Simulation summary

Crystal	Space group	Case	Theory	Remark	Result	lab value
AuLaSb2Zn	P3m1, No. 156	-	GGA-PBEsol	-	atomic volume 27 A^3/atom	-
GaHf2Ni4Zn	P-3m1, No. 164	uniaxial strain ∥ [1-100]: +0.8%	PET-OMat-S (machine-learned potential)	-	atomic volume 14 A^3/atom	-
La3Ni2S6	I4/mmm, No. 139	+2.4% (001) biaxial strain	HSE	doubtful: this method may have relaxed the cell to another structure than the given one	DOS within ~0.4 eV of EF 0.175 states/eV per atom	-
BaHLi2P	Cmcm, No. 63	-	GW (G0W0 from HSE06)	-	calculated lowest direct band-gap energy E_dir 2.435 eV	-
AlGa4InN6	R3, No. 146	-1% (11-20) biaxial strain	HSE	-	atomic volume 12 A^3/atom	-
V6MnCo	Cmmm	-0.75% biaxial strain in the (010) plane	HISS	-	calculated band-gap energy 0.0 eV	-
Co2MgPd9	I4/mmm, No. 139	-	PET-OMat-S (machine-learned potential)	-	C44 82.21 GPa; Poisson's ratio (Voigt–Reuss–Hill average) 0.331; longitudinal sound velocity vl (polycrystalline) 4.602 km s⁻¹; polycrystalline shear wave velocity 2.311 km s⁻¹; elastic Debye temperature θD 314.5 K	-
Co4Fe3Mn3	P3m1, No. 156	-	GGA-PBEsol	-	ΔHf 0.0 eV per atom	-
C3Ge3PbSi5	P3m1, No. 156	in the unit cell of SnSi5C3Ge3	r²SCAN	-	mean nearest-neighbour (NN) spacing 2.100 Å; ⟨dNN⟩ (Pb site, 10-fold coordination) 3.246 Å	-
Fe2CoPd3Ni2	R3m	-	PET-OMat-S (machine-learned potential)	-	ΔHf 0.0 eV per atom	-
Ga2NSb	P3m1, No. 156	-	mTASK	-	DOS within ~0.4 eV of EF 0.247 states/eV per atom	-
CuMo2Ti3	P4/mmm, No. 123	-	GGA-PBEsol	-	DOS within ~0.2 eV of EF 1.092 states/eV per atom	-
Ba2Bi2O5	P21/c, No. 14	-	SevenNet-l3i5 (machine-learned potential)	-	ΔHf -1.9 eV per atom	-
As2Si2TaV	P4mm, No. 99	+1.2% (110) biaxial strain	r²SCAN	-	a-axis lattice constant 3.460 Å; unit-cell parameter c 7.761 Å; crystallographic density Dx 7.829 g/cm^3; mean nearest-neighbour (NN) spacing 2.558 Å; shortest V–X distance (X in the first shell) 2.561 Å; maximum distance from V to its first-shell neighbors 2.743 Å	-
O6Pb2SnTi	Fm-3m, No. 225	-	MACE-MPA-0+D3(BJ) (machine-learned potential)	-	longitudinal sound velocity vl (polycrystalline) 4.987 km s⁻¹; polycrystalline shear wave velocity 1.983 km s⁻¹; elastic Debye temperature θD 284.3 K	-
As2TeZn	R3m, No. 160	+1% (0001) biaxial strain	HSE06+D3	-	calculated band-gap energy 0.9 eV	-
ordered AgAlSTe0.5Se0.5	P1, No. 1	P1-ordered, unlike-pair fraction 58%	LAK	doubtful: it includes the strain energy of another functional's geometry	ΔHf -0.7 eV per atom	-
NiRu2Sn3	Cmmm, No. 65	-	HSE	without LO-TO splitting	highest Γ-point phonon frequency 261 cm^-1	-
B3Mo	R-3m, No. 166	in the unit cell of CrB3	MS2	-	DOS within ~0.2 eV of EF 0.202 states/eV per atom	-
C2H12Ga2N2	P21/c	-	r2SCAN+D4+SOC	-	atomic volume 9 A^3/atom	-
C6H10Cl4N4Sn	P-1, No. 2	at 1 GPa	r2SCAN+D3(BJ)-ATM	-	calculated lowest direct band-gap energy E_dir 1.779 eV	-
Au2CuInPd	P3m1, No. 156	-	PET-OMat-S (machine-learned potential)	-	ΔHf -0.2 eV per atom	-
As2Cd	I4122, No. 98	under biaxial strain of +2% in the (110) plane, other dimensions fixed	GGA-PBEsol	doubtful: the gap is so narrow that the bands may be crossed or inverted	calculated band-gap energy 0.1 eV	unstrained As2Cd (tetragonal, I4122): band gap 1.0 eV
CoCl2	P-3m1	-	rev-vdW-DF2	-	shear modulus (VRH average) 11.24 GPa; E_VRH 29.66 GPa; largest local spin magnetic moment μ_spin 2.481 μB; ΔE (vs. R-3m phase) -0.82 meV/atom; Poisson's ratio (Voigt–Reuss–Hill average) 0.320	CoCl2 (rhombohedral, R-3m): ordered moment 3.1 μB (for Co, neutron diffraction)